Simulation summary

purple plague (AuAl₂) (Fm-3m) / PBEsol (remark: without LO-TO splitting) / highest Γ-point phonon frequency: 266 1/cm